* Sr₂NiI [P2₁/m]: PET-OMat-S (machine-learned potential) incompressibility 19 GPa